Calculated properties

r²SCAN predicts that a Zn atom (bonded to 4 O; 4.00 Å from the defect) at an O vacancy (charge 0; the missing O was bonded to 2 Ga and 1 Zn; nearest metals Ga at 1.5 Å, Ga at 1.6 Å, Zn at 2.3 Å, Zn at 3.3 Å and Ga at 3.6 Å) in amorphous Ga-Zn-O with Ga:Zn = 1:1 (remark: not checked against measurements; a learned potential made the glass; with the core hole its sign may differ) has an initial-state Zn 1s binding energy relative to the average for zinc in the defect-free film of 0.02 eV and an initial-state chemical shift of the Zn 1s XPS binding energy from the same atom's defect-free value of -0.09 eV. transition-state theory on HSE06-D3(BJ)//r2SCAN+rVV10 with a ωB97M-V cluster correction predicts that the etch step (*O)2SiF2 + Cl2(g) → (*O)SiClF2 + *OCl (Cl2 breaking the Si-O back bond; once the site has reacted with 1 HF) on a-SiO₂ surface with OH coverage of 4.1 nm⁻² (Si site with initial bond lengths Si-F 1.57, 1.58 Å and Si-O 1.60, 1.61 Å, breaking the 1.60 Å bond, 1.45 nm² cell) (remark: r2SCAN+rVV10 missed its lab check on barriers; a higher saddle may lie on the way; a lower path may exist; a spin crossing wasn't calculated; one patch of a glass that a learned potential made; one site of one small amorphous model; the surface is metastable, as it has a lower form) has a log base 10 of the number of barrier crossings per second per open site from the gas at 25 °C and 1 Torr of -48.1, a log base 10 of the number of barrier crossings per second per open site from the gas at 250 °C and 1 Torr of -26.5, a log base 10 of the number of barrier crossings per second per open site from the gas at 600 °C and 1 Torr of -14.9, a log₁₀ of the surface reaction rate constant k (s⁻¹) from the adsorbed state at 25 °C of -45.3, a log₁₀ of the surface reaction rate constant k (s⁻¹) from the adsorbed state at 250 °C of -20.7 and a log₁₀ of the surface reaction rate constant k (s⁻¹) from the adsorbed state at 600 °C of -7.6. HSE predicts that a Si dangling bond (backed by two Si and one O) with added S near the interface of SiO2 on Si0.75Ge0.25(001) strained to Si (distance from interface 2 into the Si₀.₇₅Ge₀.₂₅: 0.8 Å) (remark: one site in one model; a lower structure may be missing; the passivant also bonds to other atoms; this method missed its lab check) has a +1/-1 CTL relative to the Si₀.₇₅Ge₀.₂₅ VBM of 0.39 eV. binary-encounter-Bethe (BEB) theory on G0W0 levels//ωB97X-D3(BJ) predicts that gaseous WF6(SMe2) (name: (dimethyl sulfide)hexafluorotungsten) (remark: not checked against measurements) has a ⟨σ_ion v⟩ for Maxwellian electrons at kT_e = 2 eV of 1.5e-16 m³/s, a ⟨σ_ion v⟩ for Maxwellian electrons at kT_e = 3 eV of 1.7e-15 m³/s, a ⟨σ_ion v⟩ for Maxwellian electrons at kT_e = 5 eV of 1.5e-14 m³/s and a ⟨σ_ion v⟩ for Maxwellian electrons at kT_e = 10 eV of 1e-13 m³/s. HSE gives Zr substituting for Al near the a-ZrO₂/a-Al₂O₃ interface (distance to interface 1 = 1.0 Å, in a-Al₂O₃, O coordination number 5) (remark: one site in one model) a net spin moment of the cell at charge 0 of 1 μ_B, a nearest-neighbor distance of the Zr atom, to O, charge state 0 of 2.009 Å, an IAO partial charge on Zr (charge state 0) of 1.48 e and a maximum on-site spin moment from Hirshfeld partitioning, on Zr, charge state 0 of 0.37 μ_B. r2SCAN ΔSCF gives the complex formed by Ge on a lattice site and O on a lattice site (Ge_C–O_C) in cubic diamond (C) (charge +2, atom: Ge with 3 C at 1.76 Å and 1 O at 1.82 Å, part of the defect) (remark: such values missed their lab check; one k-point can split like atoms by about 0.3 eV) a Ge 2p binding energy minus that of germanium substituting for carbon in charge state 0 of 3.01 eV, an initial-state component of the Ge 2p XPS chemical shift, referenced to germanium substituting for carbon in the 0 charge state of 2.83 eV and a final-state relaxation contribution to the Ge 2p BE shift (reference: Ge on the C sublattice at charge 0) of 0.18 eV. r²SCAN predicts that defect complex of an oxygen vacancy and an added chlorine atom near the a-Al₂O₃/a-SiO₂ heterointerface (1.2 Å deep in a-Al₂O₃, measured from interface 1) (remark: one site in one model; includes a wider rearrangement of the stack; not checked against measurements) has a binding energy with respect to atomic Cl (positive = exothermic binding), q = +1 → +1 of 4.23 eV, a binding energy with respect to atomic Cl (positive = exothermic binding), q = 0 → 0 of 3.17 eV and a chlorine binding energy (positive when bound, relative to the free atom) for E_F at the bottom of the conduction band of amorphous Al₂O₃ of 3.93 eV. r²SCAN gives Ge substituting for Cu at the (211) twin boundary in θ-CuAl₂ (Cu substitutional site, 2.8 Å off the boundary plane, 1 solute/0.74 nm²) (remark: not checked against measurements) a segregation energy from substitutional solution in the CuAl₂ bulk (negative when the solute is bound) of 0.33 eV. ωB97X-D3(BJ) predicts that the gas-phase protolysis TaH2Cp2Cl + HCl → TaHCp2Cl2 + H2 has an entropy of reaction at 298 K and 1 bar of -21.9 J/(mol K) and a change in zero-point energy on reaction of -5.7 kJ/mol. DD-PBE0 on HSE06 geometries predicts that the complex formed by substitutional Li on the Ga site and substitutional S on the N site (Li_Ga–S_N) in wurtzite GaN in P6₃mc (charge 0, spin 1/2, about Cs symmetry, nucleus: Ga with 4 N at 1.94 to 1.96 Å, 3.51 Å from the atom with the most spin, mean of 2 alike) (remark: the isotropic part lacks core polarization) has a gallium-69 contact hyperfine constant of -5.33 MHz and a Ga-69 dipolar hyperfine constant A_dip (A∥ = A_iso + 2A_dip) of 0.37 MHz. HSE gives F on O's site next to Ti on Mg's site in MgO in Fm-3m (in its lowest form at each charge) (remark: the supercell may bias an open shell's anisotropy; not checked against measurements) a defect level E(+1/0) − E_v, hydrostatic strain with ΔV/V₀ = -1.5% of 6.266 eV, a defect level E(+1/0) − E_v, hydrostatic strain with ΔV/V₀ = +1.5% of 6.188 eV, an E_v-referenced +1/0 charge-state transition energy at -2% biaxial strain in the (001) plane, most favourable orientation of 6.208 eV, an E_v-referenced +1/0 charge-state transition energy at +2% biaxial strain in the (001) plane, most favourable orientation of 6.022 eV, a CTL (+1/0) from the valence band edge at -1% strain, [110] uniaxial loading, most favourable orientation of 6.185 eV and a CTL (+1/0) from the valence band edge at +1% strain, [110] uniaxial loading, most favourable orientation of 6.135 eV. r2SCAN+rVV10 with HSE06 band edges predicts that substitutional Ce on the Mo site (Ce_Mo) in 3R-MoS₂ (atoms exchanged with reservoirs of the pure elements) (remark: not checked against measurements) has an energy of defect formation with the Fermi level at the gap centre of 0.32 eV and a stable charge state q at midgap E_F of -2 e.